First-principles data

Within HSE06, N_O point defect close to the interface of amorphous Al2O3 on amorphous InGaZnO4 (0.2 Å into the a-InGaZnO4 from interface 1) (remark: one site in one model; a metastable level; includes a wider rearrangement of the stack; this method missed its lab check) is found to have a thermodynamic charge-state transition energy (+3/+2) measured from the valence band top of amorphous InGaZnO4 of 1.51 eV.
complex of one oxygen vacancy and 2 hydrogen atoms near the a-SiO2/a-InGaZnO4 interface (5.6 Å into the a-SiO2 from interface 1) was studied in TASK (remark: one site in one model; a metastable level in HSE06; the same calculation in HSE06 missed its lab check), where its thermodynamic charge-state transition energy (+1/0) measured from the valence band top of amorphous InGaZnO4 equals 2.28 eV.